{"compound": "orthorhombic Ag2BiInS4", "space_group": "Pmn21", "system": "Sn dopant on an In site, 1 in every 4 substituted", "method": "BEEF-vdW", "remark": "doubtful: the moment doesn't fit the electron count, so bands are partly filled on this k-mesh", "net magnetic moment of the simulation cell (spin only) [μB]": 0.750, "max. atomic spin moment m_s [μB]": 0.112}
{"compound": "Ca4Al6O13", "space_group": "I-43m", "system": "Ti substituting for Ca, 1 in 8", "method": "r2SCAN meta-GGA", "net magnetic moment of the simulation cell (spin only) [μB]": 2, "max. atomic spin moment m_s [μB]": 1.468}
{"compound": "cubic ZrAuIn", "space_group": "F-43m", "system": "Cd dopant on an In site, 1 in every 8 substituted", "method": "DFT-LDA", "remark": "doubtful", "net magnetic moment of the simulation cell (spin only) [μB]": 0.000, "max. atomic spin moment m_s [μB]": 0.000}
{"compound": "Bi4V2O11", "space_group": "P-1", "system": "W substituting for V, 1 in 4", "method": "DFT-LDA", "net magnetic moment of the simulation cell (spin only) [μB]": 0.998}
{"compound": "trigonal NbVI6", "space_group": "P-31m", "system": "neutral Ar interstitial defect, 24 atoms per supercell", "method": "TASK", "net magnetic moment of the simulation cell (spin only) [μB]": 6, "max. atomic spin moment m_s [μB]": 2.663}
{"compound": "CrAsSe", "space_group": "Pca21", "system": "neutral Se vacancy, 24-atom cell", "method": "DFT-LDA", "remark": "doubtful", "net magnetic moment of the simulation cell (spin only) [μB]": 24, "max. atomic spin moment m_s [μB]": 3.494}
{"compound": "triclinic RbSO4F", "space_group": "P-1", "system": "Cl dopant on an O site (site 4 of 4), 1 in every 16 substituted", "method": "r²SCAN+rVV10", "net magnetic moment of the simulation cell (spin only) [μB]": 1, "max. atomic spin moment m_s [μB]": 0.509}
{"compound": "antiferrodistortive SrTiO3", "system": "Ba dopant on a Ti site, 1 in every 8 substituted", "method": "MS1", "net magnetic moment of the simulation cell (spin only) [μB]": 2, "max. atomic spin moment m_s [μB]": 0.284}
{"compound": "rhombohedral Ba2AuO2Cl", "space_group": "R-3m", "system": "Se dopant on a Cl site, 1 in every 7 substituted", "method": "r²SCAN+D3(BJ)-ATM", "net magnetic moment of the simulation cell (spin only) [μB]": 1, "max. atomic spin moment m_s [μB]": 0.111}
{"compound": "Sr2CrTaO6", "space_group": "I4/m", "system": "neutral O vacancy (6-fold site), 30-atom cell", "method": "r²SCAN+rVV10", "remark": "not the ground state", "net magnetic moment of the simulation cell (spin only) [μB]": 9, "max. atomic spin moment m_s [μB]": 2.777}
{"compound": "monoclinic Zn2Sn2NAs3", "space_group": "C2", "system": "Ge dopant on an As site (site 1 of 2), 1 in every 12 substituted", "method": "DFT-LDA", "remark": "doubtful: the moment doesn't fit the electron count, so bands are partly filled on this k-mesh", "net magnetic moment of the simulation cell (spin only) [μB]": 0.859, "max. atomic spin moment m_s [μB]": 0.329}
{"compound": "monoclinic SO3", "space_group": "P21/c", "system": "Cu dopant on a S site, 1 in every 8 substituted", "method": "r2SCAN meta-GGA", "net magnetic moment of the simulation cell (spin only) [μB]": 3, "max. atomic spin moment m_s [μB]": 1.136}